crystal; symmetry; case; functional; electronic DOS in a window of about ±0.2 eV centered on the Fermi energy [states/eV per atom]
AuNb8(100); I4/mmm, #139; film thickness 19.3 Å; optB88-vdW; 1.070